| Formula | Space group | Theory | Calculated density [g/cm³] | Energy relative to competing phases [meV/atom] | Crystal binding energy relative to isolated atoms [eV per atom] |
|---|---|---|---|---|---|
| MgNiO3 | R-3 | r2SCAN | 4.69 | 16 | 4.72 |